Simulation summary

reaction MoO2(acac)2* → MoO2(CH3C(O)CHC(CH2)O)(acac)* + H* on Mo(321) precovered with 1.2 acac per nm², 1.67 nm² cell, acac: acetylacetonate | rev-vdW-DF2 (remark: this method missed its lab check on clean surfaces' barriers; the clean surface was searched harder than the layer; it binds differently on the clean surface) | ΔETS relative to the clean surface (gas-phase reference for both) 1.34 eV
Al- and F-doped o-Hf0.5Zr0.5O2 (Pca2₁), Al on 6.25% of cation sites and F on 3.12% of anion sites, stress-free, one quasi-random Hf15Zr15Al2O62F2 cell | LDA | average clamped static dielectric constant 22.4 | static dielectric constant along the long a axis at fixed strain 19.1 | ε22^S (static) 24.2 | εcc(0) at fixed strain, c being the polar axis 23.8
hydroxylated α-Al2O3(0001), with 15.3 bridging OH per nm², C atom (in a molecule with no bond to the surface; bonded to 3 H and C; one of 3 alike) of intact adsorbed tBuCOOH, coverage 0.73 per nm² | HSE06 ΔSCF on r2SCAN+rVV10 geometries (remark: not checked against measurements) | core-level C 1s binding-energy shift (relative to C bonded to 3 H and C in gaseous tBuCOOH, a mean over 3 such atoms) -0.84 eV
bare GaN(10-10) surface, surface N atom (bonded to H and 3 Ga; level with the adsorbate-free surface's top heavy atom) beside reacted HCl (split into Cl (on Ga) and H (on N)), coverage 1.01 per nm² | r2SCAN ΔSCF on r2SCAN+rVV10 geometries (remark: its lab check passed, but had no case like this; other products may be lower) | EB(N 1s) (adsorbate-free surface E_vac = 0, calibrated to one experimental line) 402.67 eV | ΔBE(N 1s) vs. the substrate peak 0.88 eV | ΔBE_initial(N 1s) vs. substrate peak 0.14 eV | ΔBE_final(N 1s) vs. substrate peak 0.74 eV